r²SCAN with HSE06's shift predicts that amorphous In51Si26Sn23 oxide (remark: a learned potential made the glass) has a calculated Tauc band gap of 2.84 eV and a n at 633 nm of 1.917.
r2SCAN predicts that amorphous 60.9HfO2·14.9La2O3·13.8TiO2·10.3SiO2 (remark: a learned potential made the glass) has an εs of 19.8.
r2SCAN gives amorphous 42.9Ta2O5·31.4HfO2·25.7SrO (remark: a learned potential made the glass) an εs of 17.0.
r²SCAN with HSE06's shift gives amorphous 63SiO2·37BaO (remark: a learned potential made the glass) a calculated Tauc band gap of 6.13 eV and a n at 633 nm of 1.631.
r²SCAN with HSE06's shift predicts that amorphous 69.2HfO2·20.9TiO2·9.9Al2O3 (remark: a learned potential made the glass) has a calculated Tauc band gap of 4.38 eV and a n at 633 nm of 2.100.
r²SCAN+rVV10 gives amorphous 36.2TiO2·13.1Bi2O3·11.9La2O3·38.8TeO2 (remark: a learned potential made the glass) a ρ of 5.914 g cm⁻³, a tensile modulus of 58.9 GPa, an average coordination number of the cations of 5.44, a bond length averaged over all bonds of 2.184 Å and a formation energy of -2.33 eV/atom.
r2SCAN gives amorphous 53.1TiO2·33.9HfO2·13Al2O3 (remark: a learned potential made the glass) an εs of 19.1.
a learned potential predicts that amorphous Al50Ta36Si14 oxide has a ρ of 4.694 g cm⁻³, a number density (ρN) of 72.99 atoms/nm³ and an average coordination number of the cations of 4.715.
r2SCAN gives amorphous La50Al37Ga13 oxide (remark: a learned potential made the glass) an εs of 16.6.
r²SCAN+rVV10 predicts that amorphous 39.9Al2O3·51.7TiO2·8.4ZrO2 (remark: a learned potential made the glass) has a ρ of 3.635 g cm⁻³, a tensile modulus of 142 GPa, an average coordination number of the cations of 5.10, a bond length averaged over all bonds of 1.890 Å and a formation energy of -3.27 eV/atom.
r²SCAN with HSE06's shift predicts that amorphous As35Sb31Se34 (remark: a learned potential made the glass) has a n at 1550 nm of 4.017.
r2SCAN predicts that amorphous Fe57Si20B5P18 (remark: a learned potential made the glass) has a ρ of 6.233 g cm⁻³, a mean coordination number ⟨r⟩ of 10.6, a bond length averaged over all bonds of 2.477 Å and a formation energy of -0.0820 eV/atom.
r2SCAN predicts that amorphous Al0.37Zr0.35La0.28O0.686N0.659 (remark: a learned potential made the glass) has an εs of 21.5.
r²SCAN+rVV10 predicts that amorphous Ge23Sb18Te48Se11 (remark: a learned potential made the glass) has a ρ of 5.476 g cm⁻³, a tensile modulus of 20.8 GPa, a mean coordination number ⟨r⟩ of 2.75, a bond length averaged over all bonds of 2.730 Å and a formation energy of -0.00579 eV/atom.
r²SCAN with HSE06's shift predicts that amorphous In71Si22Ga7 oxide (remark: a learned potential made the glass) has a n at 633 nm of 1.946.
r²SCAN+rVV10 predicts that amorphous 71.8ZnO·28.2Ga2O3 (remark: a learned potential made the glass) has a ρ of 5.363 g cm⁻³, a tensile modulus of 96.5 GPa, an average coordination number of the cations of 4.32, a bond length averaged over all bonds of 1.937 Å and a formation energy of -1.78 eV/atom.
r²SCAN+rVV10 predicts that amorphous Al38Hf33Si29 oxynitride with 18% N (remark: a learned potential made the glass) has a ρ of 5.353 g cm⁻³, a tensile modulus of 136 GPa, an average coordination number of the cations of 4.81, a bond length averaged over all bonds of 1.902 Å and a formation energy of -2.91 eV/atom.
r2SCAN predicts that amorphous W45B32Ta23 (remark: a learned potential made the glass) has a ρ of 15.75 g cm⁻³, a mean coordination number ⟨r⟩ of 11.8, a bond length averaged over all bonds of 2.667 Å and a formation energy of -0.0543 eV/atom.
r2SCAN gives amorphous 63.3SnO2·23.7MgO·9Ga2O3·4In2O3 (remark: a learned potential made the glass) an εs of 14.4.
r²SCAN with HSE06's shift predicts that amorphous 83ZnO·17In2O3 (remark: a learned potential made the glass) has a n at 633 nm of 2.185.
r2SCAN predicts that amorphous 49.3Al2O3·34.3HfO2·16.4ZrO2 (remark: a learned potential made the glass) has an εs of 12.1.
r²SCAN with HSE06's shift predicts that amorphous Sb5Se95 (remark: a learned potential made the glass) has a n at 1550 nm of 2.723.
r²SCAN with HSE06's shift predicts that amorphous Si0.62Al0.38O1.272N0.359 (remark: a learned potential made the glass) has a calculated Tauc band gap of 5.78 eV and a n at 633 nm of 1.668.
r2SCAN gives amorphous Hf0.94Si0.06O1.607N0.262 (remark: a learned potential made the glass) an εs of 19.3.
r²SCAN+rVV10 predicts that amorphous Ge38Sb19S43 (remark: a learned potential made the glass) has a ρ of 4.231 g cm⁻³, a tensile modulus of 34.0 GPa, a mean coordination number ⟨r⟩ of 2.96, a bond length averaged over all bonds of 2.461 Å and a formation energy of -0.113 eV/atom.
r²SCAN+rVV10 predicts that amorphous Si0.95Zr0.05O1.333N0.444 (remark: a learned potential made the glass) has a ρ of 2.578 g cm⁻³, a tensile modulus of 98.3 GPa, an average coordination number of the cations of 4.06, a bond length averaged over all bonds of 1.683 Å and a formation energy of -2.42 eV/atom.
r²SCAN with HSE06's shift predicts that amorphous As20Te53S27 (remark: a learned potential made the glass) has a n at 1550 nm of 4.178.
r2SCAN gives Co71Ni8P21 glass (remark: a learned potential made the glass) a ρ of 8.082 g cm⁻³, a mean coordination number ⟨r⟩ of 11.9, a bond length averaged over all bonds of 2.468 Å and a formation energy of -0.126 eV/atom.
r²SCAN+rVV10 gives amorphous Si0.89Y0.11O0.564N0.921 (remark: a learned potential made the glass) a ρ of 3.149 g cm⁻³, a tensile modulus of 173 GPa, an average coordination number of the cations of 4.22, a bond length averaged over all bonds of 1.814 Å and a formation energy of -1.81 eV/atom.
r2SCAN predicts that amorphous 35.8La2O3·26.8Al2O3·26ZrO2·11.4HfO2 (remark: a learned potential made the glass) has an εs of 20.2.
r²SCAN with HSE06's shift gives amorphous Ga14Ge22Te64 (remark: a learned potential made the glass; this method failed a lab check: Tauc gap, between like materials) a calculated Tauc band gap of 0.650 eV.
r2SCAN predicts that amorphous Ge47Te5S48 (remark: a learned potential made the glass) has an εs of 17.5.